At the LDA level, rhombohedral In2S2Se in R-3m shows a K0 of 50 GPa.

According to PET-MAD-S 1.6 (machine-learned potential), hexagonal TlCuSe in P63/mmc has a K0 of 46 GPa.

At the PET-MAD-S 1.6+D3(BJ) (machine-learned potential) level, cubic MgZn3Se4 in P-43m shows a K0 of 59 GPa.

According to PET-OMat-S (machine-learned potential), HfTi5Ge4 in P4/m has a K0 of 126 GPa.

At the PET-MAD-S 1.6 (machine-learned potential) level, rhombohedral HgCd3S3Te in R3m shows a K0 of 53 GPa.

At the GGA-PBEsol level, cubic Ti7GaN2 in Fm-3m shows a K0 of 176 GPa.

At the r²SCAN level, tetragonal Mg4Ta2Pd3Pt3 in P4/mmm shows a K0 of 144 GPa.

According to HSE, FrAg2CuSe2 in C2/m has a K0 of 11 GPa.